## Br5S3Sb3Sn [P1]
r2SCAN+rVV10 results
ΔEf: -0.57 eV/atom

## manganese niobium oxide Mn3Nb8O16 [Pmna]
r2SCAN+U results
average volume per atom: 12.3 Å3/atom

## CsSc6NiIr5Al2Te2 [P-4m2]
DFT-r2SCAN results
magnetization M: 0.00 Bohr magnetons per atom

## magnesium ruthenium oxide Mg2RuO4 [P4122]
DFT-HSE06 results
calculated smallest direct band-gap energy Eg,dir: 1.14 eV
calculated electronic band gap Eg with SOC included: 1.03 eV

## NaLiRh5Au5In20 [Cm]
DFT-r2SCAN results
ΔEf: -0.36 eV/atom

## O48Te11UW4 [P-1]
r2SCANh results
ΔEf: -1.39 eV/atom

## K2Pd3Ge3 [P4/nmm]
r2SCAN+rVV10, with faces that a learned potential relaxed and DFT didn't results
E_f (5 nm NP, from slabs relaxed by MLIP, not DFT): -0.274 eV/atom

## F6H3Ir [Im-3]
r2SCAN+rVV10 results
ΔEf: -1.53 eV/atom

## CsRbPdTeO5 [Pmmn]
DFT-r2SCAN results
average volume per atom: 16.9 Å3/atom

## AgAlCdS4Zn [I-4]
r2SCAN+rVV10 results
calculated band gap: 2.12 eV

## Pt-Zn compound PtZn3 [Pm-3m]
r2SCAN+rVV10 results
ρ: 11.77 g/cm3
energy above the convex hull of competing phases: 47 meV atom⁻¹
E_coh: 3.19 eV/atom
density of states at the Fermi level: 0.26 per eV per atom

## ordered CuAl5Te0.25S7.75 [R3m]
DFT-HSE06 results
calculated band gap: 2.32 eV

## Sr3PtHf2O9 [P21/c]
DFT-r2SCAN results
energy above the convex hull of competing phases: 1 meV atom⁻¹

## In32S32SeSn7 [R3]
HSEsol results
calculated band gap: 0.87 eV

## AsB2P [P3m1]
r2SCAN+rVV10 results
ΔEf: -0.27 eV/atom

## Sr-Ca-Ni-Ir compound SrCa2Ni3Ir3 [P2]
DFT-r2SCAN results
average volume per atom: 16.8 Å3/atom

## ordered PdSb0.5AsP0.5 [Pca21]
DFT-r2SCAN results
G: 49 GPa
Young's modulus E: 127 GPa

## Ba4H6Lu3NaO6 [P21/c]
DD-RSH-CAM with spin-orbit coupling results
calculated band gap: 5.25 eV

## Be2SiC2 [P42/nmc]
DFT-HSE06 results
calculated band gap: 1.70 eV

## ullmannite-type PdSbS [P213], (110) surface
RPBE results
O adsorption energy (RPBE): 1.28 eV
energy of adsorption of CO (GGA-RPBE): -0.70 eV
RPBE adsorption energy of O relative to that of CO: 1.98 eV

## vanadium tungsten oxide V2W2O11 [R-3m]
r2SCAN+D4 results
ΔEf: -2.37 eV/atom

## AsCaLaTe [F-43m]
r2SCAN+rVV10 results
ΔEf: -1.82 eV/atom

## Ba3ScSb3 [Cmce]
r2SCAN+rVV10 results
ΔEf: -1.26 eV/atom

## manganese iron germanide Mn7Fe5Ge6 [Amm2], (1 0 1) slab
DFT-r2SCAN results
specific surface energy: 1.40 J m-2